Calculated properties

calcium hafnate (R-3) by r2SCAN => mean Bader charge on calcium atoms 1.60 e, mean Bader charge on hafnium atoms 2.66 e, mean Bader charge on oxygen atoms -1.42 e
AsCu$_7$ (Pmmn) by r2SCAN+rVV10 => mean Bader charge on copper atoms 0.02 e, mean Bader charge on arsenic atoms -0.16 e
CuRuScZn (Pmmm) by r2SCAN => mean Bader charge on scandium atoms 1.50 e, mean Bader charge on ruthenium atoms -0.95 e, mean Bader charge on copper atoms -0.49 e, mean Bader charge on zinc atoms -0.06 e
Mn$_2$Ni$_9$Pd (P4/mmm) by r2SCAN => bulk modulus B 194 GPa